DFT results

According to r²SCAN+rVV10, the reaction Si-N + HF → Si-F + H-N of one molecule with one Si-N bond in hydrogenated amorphous silicon carbonitride (SiCN:H) with 39% H (modelled as Si36N22C28H54) (at one 1.77 Å bond picked as typical, with the attacked Si bonded to 1 N and 3 C, and the leaving N to 3 Si at angles of 113° and 119° to the bond, at the transition state) (remark: the glass is a bond-switching model; the highest of 2 saddles) has a net atomic charge on the attacked Si (Bader) of 2.81 e, a net Bader charge on the departing N of -2.12 e, a Bader charge on the F atom of the molecule of -0.83 e and a Bader charge on the transferred H atom of 0.55 e.

According to r²SCAN+rVV10, the reaction Si-H + H2S → Si-SH + H2 of one molecule with one Si-H bond in amorphous SiN:H containing 20 at.% hydrogen (modeled as Si44N62H26) (at one 1.47 Å bond picked as typical, with the attacked Si bonded to 1 H and 3 N, and the leaving H to 1 Si, with the molecule beside it, before it reacts) (remark: the glass is a bond-switching model) has a net atomic charge on the attacked Si (Bader) of 2.97 e, a net Bader charge on the departing H of -0.67 e, a Bader charge on the S atom of the molecule of 0.04 e and a Bader charge on the transferred H atom of -0.02 e.

At the r²SCAN+rVV10 level, the reaction Si-O + HF → Si-F + H-O of one molecule with one Si-O bond in BPSG with an atomic ratio B:P:Si = 3:2:14 (modeled as Si28B6P4O75) (at one 1.61 Å bond picked for a low product, with the attacked Si bonded to 4 O, and the leaving O to 1 B and 1 Si at an angle of 130° to the bond, in the product) (remark: the glass is a bond-switching model) shows a net atomic charge on the attacked Si (Bader) of 3.26 e, a net Bader charge on the departing O of -1.44 e, a Bader charge on the F atom of the molecule of -0.85 e and a Bader charge on the transferred H atom of 0.64 e.

At the r²SCAN+rVV10 level, the reaction Si-CH3 + HCl → Si-Cl + CH4 of one molecule with one Si-CH3 bond in low-k organosilicate glass (SiCOH) with a 1:3 CH3:Si ratio (Si30C10O55H30 supercell) (at the TS, single site selected for low E_TS, initial d(Si–C) = 1.84 Å, attacked Si bonded to 3 O + 1 C, leaving C to 3 H + 1 Si at θ = 110°, 111°, 112° from this bond) (remark: the glass is a bond-switching model) shows a net atomic charge on the attacked Si (Bader) of 3.17 e, a net Bader charge on the departing C of -0.56 e, a Bader charge on the Cl atom of the molecule of -0.69 e and a Bader charge on the transferred H atom of 0.16 e.

According to r²SCAN+rVV10, the reaction Si-Si + HF → Si-F + H-Si of one molecule with one Si-Si bond in hydrogenated amorphous silicon carbide (a-SiC:H, 42 at.% H, Si40C44H60 cell) (at one 2.48 Å bond picked as typical, with the attacked Si bonded to 3 C and 1 Si, and the leaving Si to 3 C and 1 Si at angles of 99°, 107° and 110° to the bond, with the molecule beside it, before it reacts) (remark: the glass is a bond-switching model) has a net atomic charge on the attacked Si (Bader) of 1.84 e, a net Bader charge on the departing Si of 2.17 e, a Bader charge on the F atom of the molecule of -0.80 e and a Bader charge on the transferred H atom of 0.70 e.

At the r²SCAN+rVV10 level, the reaction Si-N + NH3 → Si-NH2 + H-N of one molecule with one Si-N bond in a-SiBCN containing 8 at.% H (Si28B24N54C8H10 cell) (at one 1.67 Å bond picked as typical, with the attacked Si bonded to 3 N and 1 C, and the leaving N to 3 Si at angles of 124° and 140° to the bond, before the molecule comes) (remark: the glass is a bond-switching model) shows a net atomic charge on the attacked Si (Bader) of 2.98 e and a net Bader charge on the departing N of -2.33 e.

At the r²SCAN+rVV10 level, the reaction Si-O + NH3 → Si-NH2 + H-O of one molecule with one Si-O bond in glassy Si4O5N2 (at one 1.67 Å bond picked for a low transition state and for a low product, with the attacked Si bonded to 3 O and 1 N, and the leaving O to 2 Si at an angle of 91° to the bond, with the molecule beside it, before it reacts) (remark: a learned potential made the glass; other bonds change too; the molecule is no longer intact at the start) shows a net atomic charge on the attacked Si (Bader) of 3.19 e, a net Bader charge on the departing O of -1.63 e, a Bader charge on the N atom of the molecule of -1.48 e and a Bader charge on the transferred H atom of 0.52 e.

At the r²SCAN+rVV10 level, the reaction Si-F + H2O → Si-OH + HF of one molecule with one Si-F bond in fluorinated silicate glass (SiOF) containing 7 at.% F (Si36F8O68 cell) (at one 1.58 Å bond picked for a low product, with the attacked Si bonded to 1 F and 3 O, and the leaving F to 1 Si, before the molecule comes) (remark: the glass is a bond-switching model) shows a net atomic charge on the attacked Si (Bader) of 3.28 e and a net Bader charge on the departing F of -0.84 e.

According to r²SCAN+rVV10, the reaction Si-O + NH3 → Si-NH2 + H-O of one molecule with one Si-O bond in amorphous organosilicate dielectric (SiCOH) with a CH2 bridge fraction of 0.25 (model composition Si32C16O48H32) (at one 1.62 Å bond picked for a low product, with the attacked Si bonded to 4 O, and the leaving O to 2 Si at an angle of 131° to the bond, at the transition state) (remark: the glass is a bond-switching model) has a net atomic charge on the attacked Si (Bader) of 3.25 e, a net Bader charge on the departing O of -1.54 e, a Bader charge on the N atom of the molecule of -1.53 e and a Bader charge on the transferred H atom of 0.65 e.

According to r²SCAN+rVV10, the reaction Si-O + HBr → Si-Br + H-O of one molecule with one Si-O bond in glassy Si2N2O (product state for one representative 1.6 Å bond, attacked Si coordinated to 3 O and 1 N, leaving O coordinated to 2 Si at 145° to that bond) (remark: a learned potential made the glass; other bonds change too; the attacked bond doesn't fully break) has a net atomic charge on the attacked Si (Bader) of 3.13 e, a net Bader charge on the departing O of -1.52 e, a Bader charge on the Br atom of the molecule of -0.68 e and a Bader charge on the transferred H atom of 0.66 e.

At the r²SCAN+rVV10 level, the reaction Si-CH3 + HBr → Si-Br + CH4 of one molecule with one Si-CH3 bond in OSG network (SiCOH) of composition Si27C18O45H54 with 1.5 silicon atoms per CH3 group (at the TS, single site selected for low E_TS, initial d(Si–C) = 1.85 Å, attacked Si bonded to 3 O + 1 C, leaving C to 3 H + 1 Si at θ = 110°, 111°, 112° from this bond) (remark: the glass is a bond-switching model) shows a net atomic charge on the attacked Si (Bader) of 3.16 e, a net Bader charge on the departing C of -0.30 e, a Bader charge on the Br atom of the molecule of -0.70 e and a Bader charge on the transferred H atom of -0.02 e.

At the r²SCAN+rVV10 level, the reaction Si-Si + HF → Si-F + H-Si of one molecule with one Si-Si bond in non-crystalline SiOₓ of composition x = 1.75 (Si40O70 cell) (at one 2.29 Å bond picked for a low transition state, with the attacked Si bonded to 3 O and 1 Si, and the leaving Si to 3 O and 1 Si at angles of 100°, 109° and 120° to the bond, with the molecule beside it, before it reacts) (remark: the glass is a bond-switching model) shows a net atomic charge on the attacked Si (Bader) of 2.74 e, a net Bader charge on the departing Si of 2.19 e, a Bader charge on the F atom of the molecule of -0.81 e and a Bader charge on the transferred H atom of 0.76 e.